Calculated properties

compound  symmetry  system  method  remark  structural energy difference relative to the I4/m form [meV/atom]
Sr₂ZrTiO₆  Fm-3m  -  WC  -  15.07
rutile VO₂  -  -  PET-OMat-S (machine-learned potential)  doubtful: it relaxed to a cell whose proportions differ from the given one's by over 8%  -52.05
Li6NBr3  I4/m  started as Cm  MS2  -  0.000
cubic PbTiO₃  -  initial space group: Pm-3m  r²SCAN  doubtful: it includes the strain energy of another functional's geometry  27.79
Pb₂MgMoO₆  C2/m  -  PBE  -  -2.94